{"compound": "NiCuAl", "space_group": "Imm2", "system": "neutral Al-on-Cu antisite, 27-atom cell, from the pure elements", "method": "AM05", "remark": "doubtful: it includes the strain energy of another functional's geometry", "formation enthalpy [eV]": -0.6}
{"compound": "L21 TiCo2Mn", "system": "(1 1 0) facet, 6.2 Å thick film", "method": "PBE", "remark": "doubtful", "net magnetic moment μ [Bohr magnetons per atom]": 1.1}
{"compound": "rock-salt RbF", "space_group": "Fm-3m", "measured": "band gap = 10.3 eV (NaCl structure)", "method": "HSE06@PBE", "calculated energy band gap [eV]": 7.8}
{"compound": "BiAuO3", "space_group": "Ama2, orthorhombic", "system": "N-for-O substitution (N(O)) (1-fold site), 16.7% N-doped", "method": "PBEsol", "remark": "doubtful", "mean dopant–nearest-neighbour distance [Å]": 1.993}
{"compound": "In3As2Sb", "space_group": "P3m1, trigonal", "system": "(11-20) facet, 6.6 Å thick film", "method": "PBEsol", "calculated minimum direct band gap [eV]": 0.575}
{"compound": "In3GaAsSb3", "space_group": "Pmm2, orthorhombic", "system": "neutral vacant Ga site (Va(Ga)), 32-atom supercell, referenced to the pure elements", "method": "PBEsol", "formation enthalpy [eV]": 2.2}
{"compound": "SnSi7Ge8", "space_group": "I-4m2", "system": "neutral H interstitial, 32-atom cell", "method": "r2SCAN", "remark": "doubtful", "total spin moment per cell [μ_B]": 0.322, "maximum spin magnetic moment on a single atom [μ_B]": 0.038}
{"compound": "NbW2S3Se3", "space_group": "Cm", "system": "sheet, 1 layer", "method": "r²SCAN+D3(BJ)-ATM", "remark": "doubtful: it includes the strain energy of another functional's geometry", "ΔH_f [eV/atom]": -0.8}
{"compound": "NiN2O6", "space_group": "Pa-3, cubic", "system": "Si-for-N substitution (Si(N)), 1/8 substitution", "method": "PBE", "lattice parameter a [Å]": 7.573, "average of the 3 shortest interatomic distances from the doping site [Å]": 1.573, "lattice volume change on a per-atom basis [%]": 2.958}
{"compound": "TiVS4", "space_group": "P2/m, monoclinic", "system": "nanosheet, number of layers: 1", "method": "LDA", "remark": "doubtful", "maximum spin magnetic moment on a single atom [μ_B]": 0.000}
{"compound": "InAl3O6", "space_group": "R3", "system": "N substituting for O (4-fold site), 16.7% N", "method": "mBJ", "total spin moment per cell [μ_B]": 1, "maximum spin magnetic moment on a single atom [μ_B]": 0.585}
{"compound": "Li2Mn3NbO8", "space_group": "C2/m, monoclinic", "system": "Mg-for-Mn substitution (Mg(Mn)) (site 2 of 2), 1/6 substitution", "method": "r2SCAN", "total spin moment per cell [μ_B]": 11, "maximum spin magnetic moment on a single atom [μ_B]": 3.634}
{"compound": "Li2LuBiS4", "space_group": "C2/m, monoclinic", "system": "(0 1 0) facet, 3.8 Å thick film", "method": "PBEsol", "VBM depth below vacuum [eV]": 5.5}
{"compound": "GaAl2As3", "space_group": "P3m1", "method": "PBEsol", "ΔH_f [eV/atom]": -0.4}
{"compound": "Mg3ZnO4", "space_group": "Pm-3m", "system": "Cu substituting for Zn, 1 in 4", "method": "PBEsol", "substitutional energy [eV]": 2.1}
{"compound": "BaTi2Sb2S", "space_group": "P4/mmm, tetragonal", "system": "neutral vacant Ti site (Va(Ti)), periodic cell with 24 atoms", "method": "PBEsol", "mean density of states in a window of roughly ±0.4 eV centred on E_F [states/eV per atom]": 0.771, "spin polarization near the Fermi level [%]": 22.13, "total spin moment per cell [μ_B]": 4.968, "maximum spin magnetic moment on a single atom [μ_B]": 0.636}
{"compound": "CoAuIn2", "space_group": "Cmmm, orthorhombic", "method": "PBE", "volume per atom [Å3/atom]": 21}
{"compound": "TaWMoS6", "system": "neutral S vacancy (next to 1 Mo and 2 Ta) in a sheet, 27-atom cell, from the pure elements", "method": "r2SCAN", "formation enthalpy [eV]": 3.3}
{"compound": "Zr2NbMoC4", "space_group": "C2/m, monoclinic", "method": "PBE", "lowest optical-branch frequency at the BZ center (negative for an imaginary mode) [cm-1]": 123.6}
{"compound": "Sb2SeTe2", "system": "As-for-Te substitution (As(Te)) (6-fold site) in a sheet, 7.14% As-doped", "method": "PBE+D3(BJ)", "remark": "doubtful", "workfunction [eV]": 5.4}
{"compound": "covellite CuS", "system": "neutral vacant S site (Va(S)) (5-fold site), 36-atom cell, S-rich growth conditions", "method": "PBE+D4", "remark": "doubtful: it includes the strain energy of another functional's geometry", "formation enthalpy [eV]": 3.1}
{"compound": "C14 HfAl2", "space_group": "P63/mmc, hexagonal", "system": "Ta-for-Hf substitution (Ta(Hf)), 1/12 substitution", "method": "r2SCAN", "lattice parameter a [Å]": 5.215, "c [Å]": 8.632, "average of the 16 shortest interatomic distances from the doping site [Å]": 3.085, "lattice volume change on a per-atom basis [%]": -0.831}
{"compound": "In4GaSb5", "space_group": "I-4m2", "system": "(100) surface, 9.3 Å film", "measured": "bulk Ga0.2In0.8Sb (alloy, F-43m): band gap = 0.23 eV (polycrystal, 300 K, electrical and optical)", "method": "PBE", "calculated energy band gap [eV]": 0.5}
{"compound": "rock salt HfN", "system": "(0 0 1) facet, 13.6 Å thick film", "method": "PET-OMAD-S (machine-learned potential)", "surface energy γ [J/m^2]": 1.4}
{"compound": "CdGeI4", "space_group": "Pm", "system": "sheet, 1 layer", "method": "LDA", "remark": "doubtful: it includes the strain energy of another functional's geometry", "ΔH_f [eV/atom]": -0.7}
{"compound": "GeIn2Te4", "system": "neutral Te-on-In antisite in a sheet, 28-atom cell, from the pure elements", "method": "PBEsol", "remark": "doubtful: the cell's symmetry or starting geometry may have kept it from a lower structure", "formation enthalpy [eV]": 0.9}
{"compound": "TiPN3", "space_group": "C2/c, monoclinic", "system": "Si-for-P substitution (Si(P)), 1/8 substitution", "method": "PBEsol", "calculated E_gap (HOMO-LUMO) [eV]": 0.000}
{"compound": "L10 AuAg", "space_group": "P4/mmm", "method": "PBE", "volume per atom [Å3/atom]": 18}
{"compound": "ScGa2Al3N6", "space_group": "Cm, monoclinic", "method": "PBEsol", "polycrystalline longitudinal sound velocity [km/s]": 8.382, "transverse wave speed c_T in a polycrystalline solid [km/s]": 4.494, "Debye temperature from elastic wave velocities [K]": 664.3}
{"compound": "clinopyroxene MgGeO3", "measured": "MgGeO3 (phase not stated): formation enthalpy = -1208.3 kJ/mol (298 K)", "method": "PBEsol", "ΔH_f [eV/atom]": -2.2}
{"compound": "MgInAlO4", "space_group": "R3m, rhombohedral", "system": "(11-20) facet, 5.0 Å thick film", "method": "PBE", "VBM depth below vacuum [eV]": 5.6}
{"compound": "InAlNSb", "space_group": "P3m1", "method": "r²SCAN+D3(BJ)", "remark": "doubtful", "average v_F [10⁵ m/s]": 4.363}